Calculated properties

Task: estimate the r2SCAN+rVV10 result for the (001) surface plane of triclinic C₂H₂₀CuLi₂N₆O₂₂P₆ (space group P1̄, #2) (outermost layer H (out of LiH), subsurface HN (out of HNO), H (out of CH), N, C (out of CH), O (out of HNO), H, Li (out of LiH) and HN, from the bulk band edges).
Answer: ionization potential 5.97 eV

Q: What does r2SCAN give for the (111̄) surface plane of monoclinic AgAlSeS (space group Cc, #9) (outermost layer Se, subsurface Al, from the bulk band edges)?
A: The ionization potential is 6.23 eV.

Q: What does r2SCAN+U give for the (100) surface plane of double perovskite Sr₂CrNbO₆ (outermost layer Sr₂O₂, subsurface CrNbO₄, from the bulk band edges)?
A: The ionization potential is 3.34 eV.

Q: What does HSE06 give for the (001) surface of Ca3GeO (space group Pnma) (ending in 2 Ca over Ca, from the bulk band edges) (remark: The ionisation energy lies outside the usual range, so it may be wrong)?
A: The ionization potential is 1.84 eV.

Task: estimate the HSE06 result for the (112) surface plane of tetragonal Ag₂CdGeTe₄ (space group I4̄, #82) (outermost layer 3 Te, subsurface Ag₂CdGe, from the bulk band edges).
Answer: ionization potential 5.63 eV

Q: What does r2SCAN give for the (100) surface plane of orthorhombic dicalcium germanide (outermost layer Ca, subsurface Ca and 2 Ge, from the bulk band edges)?
A: The ionization potential is 2.38 eV.

Q: What does HSE06 give for the (100) surface plane of o-zirconium(IV) nitride (outermost layer ZrN, subsurface N, from the bulk band edges)?
A: The ionization potential is 5.17 eV.

Q: What does HSE06 give for the (110) surface plane of tetragonal AgHg₂GaS₄ (space group I4̄2m, #121) (outermost layer a half layer of Hg, subsurface S, from the bulk band edges)?
A: The ionization potential is 6.46 eV.

Q: What does r2SCAN give for the (010) surface plane of triclinic La₂W₂O₉ (outermost layer W, subsurface 2 O, from the bulk band edges)?
A: The ionization potential is 7.54 eV.

Task: estimate the HSE06 result for the (100) surface plane of orthorhombic Bi₂TiO₅ (space group Pnma, #62) (outermost layer O, subsurface O and Bi, from the bulk band edges).
Answer: ionization potential 6.69 eV

Q: What does r2SCAN give for the (103) surface plane of stannite copper cadmium germanium sulfide (outermost layer S, subsurface Ge, from the bulk band edges)?
A: The ionization potential is 5.33 eV.

Q: What does r2SCAN give for the (100) surface plane of monoclinic rubidium indium pyrophosphate (space group P2₁/c, #14) (outermost layer O, subsurface O and PO, from the bulk band edges)?
A: The ionization potential is 7.81 eV.